| Compound | Space group | Case | Method | Remark | Result | experimental value |
|---|---|---|---|---|---|---|
| half-Heusler TaIrGe | - | biaxial ε<sub>∥</sub> = +1%, (110) plane | PBEsol | - | static dielectric constant ε<sub>0</sub> 26.2 | - |
| Nd<sub>2</sub>AuZnSi<sub>2</sub> | P-6m2, hexagonal | - | HSE03 | doubtful: the cell isn't fully relaxed | D(E) averaged from about 0.2 eV below to about 0.2 eV above E<sub>F</sub> 0.399 states/eV per atom; spin polarization P close to the Fermi level 30.40 %; maximum local spin moment 3.216 μ_B | - |
| CuHfSn | P63mc | - | HISS | - | D(E) averaged from about 0.2 eV below to about 0.2 eV above E<sub>F</sub> 0.276 states/eV per atom | - |
| Mg<sub>2</sub>CdO<sub>3</sub> | Immm, orthorhombic | - | r²SCAN | doubtful | lattice parameter b 4.069 Å; lattice parameter c 11.95 Å; average first-shell bond length around the Mg site 1.922 Å | - |
| Ta4WV | P4/mmm | - | LDA | - | volume 16.1 Å3/atom | - |
| Mg2CaBN3 | P63/mmc | -1.5% biaxial strain in the (0001) plane, other dimensions held | r²SCAN | doubtful: the gap is so narrow that the bands may be crossed or inverted | computed bandgap energy 0.08 eV | - |
| SrIrGe<sub>2</sub> | R-3m, rhombohedral | biaxial ε<sub>∥</sub> = +2.25%, (0001) plane | PBEsol | - | (0001) out-of-plane strain -2.032 % | - |
| Hf<sub>2</sub>PdAu<sub>3</sub> | P4mm, tetragonal | - | PET-OMAD-S (machine-learned potential) | - | volume 17.5 Å3/atom | - |
| ZnO | P63mc | - | HSE06 | - | computed bandgap energy 2.44 eV | ZnO (hexagonal): band gap 3.2 eV (300 K, direct) |
| FeSi-type CoSi | - | uniaxial strain ε = +3% along [111] | r²SCAN | - | lowest zone-centre optic mode frequency (negative when imaginary) 193.7 cm⁻¹ | - |
| CrC | Fm-3m | - | LDA | doubtful | volume 8.0 Å3/atom | - |
| IrPd<sub>3</sub>Zn<sub>4</sub> | P4/mmm, tetragonal | - | PBEsol | - | lowest zone-centre optic mode frequency (negative when imaginary) 71.97 cm⁻¹; phonon-limited in-plane resistivity ρ<sub>ab</sub> at room temperature 6.034 μΩ·cm; phonon-induced electrical resistivity in the c direction at room temperature 7.876 μΩ·cm; electron-phonon mass enhancement parameter λ 0.177; average distance an electron travels between collisions at room temperature 25.57 nm | - |